Calculated properties

Calculations on a Ge-on-In substitution in tetragonal ordered In0.5Al0.5P in P-4m2, #115 with r²SCAN (remark: this charge state isn't settled) yield a minimum Ge–P interatomic distance in charge state 0 of 2.50 Å and an off-centre displacement of the Ge atom at charge 0 of 0.01 Å.